bilayer of GaSe-type Ga2SeTe (Te-Ga-Ga-Se from the bottom) on SnSe2 sliding from AbC AccA to AbC BaaB stacking, sites lettered from the bottom, anions in capitals, strained to a common lattice | optB86b-vdW (remark: not checked against measurements; rough, as the gap is nearly or fully closed) | change in the electrostatic potential step (vacuum above minus below) 9.4 mV | switchable 2D polarization (half the magnitude of the change in the vertical dipole per area) 0.041 pC/m